We ran GGA-PBEsol on the (100) surface of KLiCrO4 (I-4) (5.5 Å film) and found that its surface energy per unit area is 0.15 J m-2.